CoAl5 (P4/mmm) / DFT-PBE / DOS within ~0.2 eV of EF: 0.435 states/eV per atom / polarization-averaged intraband plasma energy: 6.564 eV / intraband plasma energy for polarisation parallel to the basal plane: 7.044 eV / c-axis unscreened plasma energy: 5.477 eV / directionally averaged resistivity–mean free path product: 9.341 10⁻¹⁶ Ω m² / product of resistivity and electron mean free path in the ab plane: 8.499 10⁻¹⁶ Ω m²
Ba2Hf2O5S (Pmmm, #47), under 6 GPa / DFT-PBE / V/N: 16 Å³/atom